{"formula": "tetragonal CHf4N", "sg": "I41md, no. 109", "case": "(1 1 0) facet", "xc": "r2SCAN", "work function [eV]": 4.42}